Calculated properties

crystal  symmetry  case  functional  remark  E_form [eV]
Mg₁₄ZrNi  P-6m2, no. 187  neutral missing Mg atom (next to 12 Mg), 32-atom supercell, referenced to the pure elements  DFT (r2SCAN)  -  0.87
Rh₃CuAl₄  Pmmm, no. 47  neutral missing Cu atom, 32-atom supercell, referenced to the pure elements  hybrid DFT (HSE06)  doubtful: it includes the strain energy of another functional's geometry  0.31
Pd₅Au₂Cu  Pbam, no. 55  neutral missing Cu atom, 32-atom supercell, referenced to the pure elements  hybrid DFT (HSE06)  doubtful: it includes the strain energy of another functional's geometry  1.51
Mg3Ga  P-6m2  neutral H interstitial, 48-atom cell, Mg-rich  MS0  doubtful: it includes the strain energy of another functional's geometry  0.05
CaYPt₄In₂  P-6m2, no. 187  neutral In on the Y site, 32-atom supercell, referenced to the pure elements  DFT-PBEsol  -  2.30
CaPt₄P₂  P4₂/mnm, no. 136  neutral missing P atom, 28-atom supercell, referenced to the pure elements  LAK  doubtful: it includes the strain energy of another functional's geometry  1.13
SrCuGe  P4/nmm, no. 129  neutral native Ge interstitial, 24-atom supercell, referenced to the pure elements  PET-OMat-S (machine-learned potential)  -  1.14
La₄NiGa₃  Pmm2, no. 25  neutral missing La atom (17-fold site), 32-atom supercell, referenced to the pure elements  vdW-DF2  doubtful: it includes the strain energy of another functional's geometry  1.78
Ca₃Sc₂HfAs₆  C2/m, no. 12  neutral missing Sc atom, 36-atom supercell, referenced to the pure elements  PET-MAD-S 1.6 (machine-learned potential)  -  5.01
RhCo₂Ni  P4mm, no. 99  neutral Co on the Ni site, 32-atom supercell, referenced to the pure elements  DFT-PBEsol  -  0.02
CaLaAl₂Si₂  P-3m1, no. 164  neutral native Ca interstitial, 24-atom supercell, referenced to the pure elements  hybrid DFT (HSE06)  doubtful: it includes the strain energy of another functional's geometry  2.59
quadruple perovskite YFe4Cu3O12  Im-3  neutral Cu vacancy, 40-atom cell, from the pure elements  DFT-PBEsol  doubtful  1.35
InGa₄As₅  I-4m2, no. 119  neutral missing As atom (site 2 of 3), 30-atom supercell, referenced to the pure elements  DFT (r2SCAN)  -  3.62
As₂Se₃  C2/m, no. 12  neutral missing As atom (3-fold site), As-rich case, periodic cell with 30 atoms  PET-OMat-S+D3(BJ) (machine-learned potential)  doubtful: the cell's symmetry or starting geometry may have kept it from a lower structure  1.58
ZrPd₅Ag₂  I4/mmm, no. 139  neutral Ag on the Zr site, 32-atom supercell, referenced to the pure elements  PET-OMAD-S (machine-learned potential)  -  3.51
Zr₃InC  C2/m, no. 12  neutral missing Zr atom (14-fold site), 30-atom supercell, referenced to the pure elements  hybrid DFT (HSE06)  doubtful: it includes the strain energy of another functional's geometry  2.89